Computed values

beta-Ga2O3 (space group No. 12), S_O–Li_Ga pair, charge +2, on the Ga site with 6 O at 1.94 to 2.07 Å and the O site with 4 Ga at 1.87 to 2.07 Å, atom: S with 2 O at 1.60 Å, 1 Li at 2.30 Å and 1 Ga at 2.41 Å, part of the defect | HSE06 ΔSCF on r2SCAN geometries (remark: such values missed their lab check, which had only other elements) | core-level S 2p binding-energy shift (relative to S on O's site at charge 0): 5.31 eV
monoclinic HfO2 (space group No. 14), S_O–Ba_Hf pair, charge 0, on the O site with 3 Hf at 2.04 to 2.14 Å, atom: S with 1 O at 1.68 Å, 5 Hf at 2.42 to 3.24 Å and 1 Ba at 2.74 Å, part of the defect | HSE06 ΔSCF on r2SCAN geometries (remark: such values missed their lab check, which had only other elements) | core-level S 2p binding-energy shift (relative to S on O's site at charge 0): 2.91 eV
wurtzite AlN, S_N–B_Al pair, charge +1, atom: S with 1 B at 2.06 Å and 3 Al at 2.23 to 2.26 Å, part of the defect | PBEsol ΔSCF on r2SCAN geometries (remark: such values missed their lab check, which had only other elements) | core-level S 2p binding-energy shift (relative to S on N's site at charge +1): -0.10 eV
quartz (SiO2) (space group No. 154), S_O–Hf_Si pair, charge 0, atom: S with 1 Si at 2.05 Å and 1 Hf at 2.37 Å, part of the defect | HSE06 ΔSCF on r2SCAN geometries (remark: such values missed their lab check, which had only other elements) | core-level S 2p binding-energy shift (relative to S on O's site at charge 0): -0.49 eV
wurtzite GaN, S_N–Cd_Ga pair, charge 0, atom: S with 3 Ga at 2.22 to 2.23 Å and 1 Cd at 2.42 Å, part of the defect | PBEsol ΔSCF on r2SCAN geometries (remark: such values missed their lab check, which had only other elements) | core-level S 2p binding-energy shift (relative to S on N's site at charge +1): -0.72 eV